Computed values

formula	space group	theory	elastic stiffness coefficient c13 [GPa]	elastic stiffness coefficient c33 [GPa]	elastic stiffness coefficient c44 [GPa]	ν_VRH	isotropic aggregate V_P [km s⁻¹]	transverse sound velocity v_t of the polycrystalline aggregate [km s⁻¹]
Ga2SiSe	I-42d	GGA-PBEsol	44.88	96.26	43.23	0.266	4.916	2.777